Calculated properties

compound; symmetry; case; method; computed bandgap energy [eV]
ordered Ta0.5Nb0.5O2; P21/c; on the lattice of TaIrO4; DFT-PBE; 0.0